crystal; system; method; remark; result
defect complex of an oxygen vacancy and an added selenium atom near the a-SiO2/a-InGaZnO4 heterointerface; depth in a-InGaZnO4 = 1.3 Å, relative to interface 1; TASK; "one site in one model; a metastable level in HSE06; the glass itself may hold the carrier; includes a wider rearrangement of the stack; the same calculation in HSE06 missed its lab check"; "ε(+3/+2) − E_VBM, a-InGaZnO4 0.23 eV; ε(+2/+1) − E_VBM, a-InGaZnO4 1.49 eV; ε(+1/0) − E_VBM, a-InGaZnO4 0.57 eV"
substitutional N on an O site with added H near the amorphous Al2O3/amorphous InGaZnO4 interface; depth in a-InGaZnO4 = 6.5 Å, relative to interface 1; HISS; "one site in one model; the glass itself may hold the carrier; the passivant doesn't stay bonded at the defect; includes a wider rearrangement of the stack; an unsure charge correction; its depth differs with its charge; the same calculation in HSE06 missed its lab check"; ε(+6/+3) − E_VBM, a-InGaZnO4 2.57 eV